Simulation summary

CF2O/Co(0001) / RPBE//rev-vdW-DF2 (remark: the same calculation in rev-vdW-DF2 missed its lab check) / ΔE_ads (negative for stable adsorption): 0.41 eV / E_f (vs. H2O(g), CH4(g), HF(g), H2(g)): 3.40 eV
β-Si3N4(0001) surface bearing 6.0 NH2 and 6.0 NH per nm², with adsorbed SiH4, not dissociated, surface concentration 0.67E14 cm-2 / CCSD(T)-corrected RPA+rSE//r2SCAN+rVV10 (remark: not checked against measurements) / binding energy to the surface (negative if bound): -0.20 eV
W(CO)6 adsorbed on Mo(110), with half a layer of O in threefold hollows (2×1), coverage 0.89 per nm², intact / vdW-DF2 (remark: not checked against measurements; at best metastable, as a reacted form is lower in r2SCAN+rVV10) / binding energy to the surface (negative if bound): 0.28 eV
MoO2Cl2 adsorbed on hydroxylated wurtzite ZnO(10-10), with 3.0 terminal OH, 3.0 bridging OH and 3.0 H2O per nm², not dissociated, surface concentration 0.75E14 cm-2 / RPBE-D3//r2SCAN+rVV10 (remark: not checked against measurements; at best metastable, as a reacted form is lower in r2SCAN+rVV10; a bond of the surface opens) / binding energy to the surface (negative if bound): -1.04 eV